Computed values

ceria (CeO2) in Fm-3m, #225, Pt in an interstitial position / DD-RSH-CAM (remark: a lower state may be missing; spin-orbit coupling matters here, and is left out; less sure for a partly filled d or f shell; r2SCAN misplaces the host's 4f levels; a charge may not be stable; an unsure finite-size correction; this method missed its lab check) / (6+/5+) transition level above the valence band 0.26 eV / (6+/5+) transition level below the conduction band 4.87 eV